First-principles data

formula	symmetry	case	functional	result
dipotassium hexabromoosmate (K2OsBr6)	Fm-3m, no. 225	-	RPBE	net magnetic moment μ 0.22 μB/atom
yttrium gallium aluminum nitride YGaAl2N4	P-42m, no. 111	sheared by +1.8% between the [110] and [001] axes	HSE06@PBE	theoretical smallest direct gap 3.782 eV